{"compound": "low-density amorphous InGaZnO₄ (5.53 g/cm³)", "system": "H atom (neighbours In at 1.83 Å (which has 4 O), In at 2.13 Å (4 O); nearest O at 2.55 and 2.58 Å) at an O vacancy holding two H (charge +2; as one H on metal and a hydroxyl; the missing O was bonded to 2 In and 2 Zn; nearest metals In at 1.9 Å, In at 2.1 Å, Zn at 2.4 Å, Zn at 3.1 Å and Ga at 3.6 Å)", "method": "LAK on r2SCAN geometries", "remark": "such values missed their lab check, which had only other elements; a learned potential made the glass", "²H QCC (C_Q) [MHz]": 0.054, "electric field gradient asymmetry parameter": 0.05}
{"compound": "amorphous SiO₂ with 4.1×10¹⁴ OH/cm²", "system": "reaction O-[C2H6ClSi]* + Hf(NMe2)4 → O-Hf(NMe2)3* + [C2H6ClSi]NMe2 (Hf(NMe2)4 = tetrakis(dimethylamido)hafnium) at a full inhibitor layer of dichlorodimethylsilane (bound by SiMe2Cl2 + H* → SiC2H6Cl* + HCl; 2.8 per nm²), less one molecule per cell,, simulation cell cross-section 1.45 nm²", "method": "optB88-vdW//r2SCAN+rVV10", "remark": "not checked against measurements; one patch of a glass that a learned potential made; the slab has a lower form", "reaction energy from the separated reactants to the adsorbed products [eV]": -0.80, "ΔE_rxn (separated reactants → separated products) [eV]": -0.83}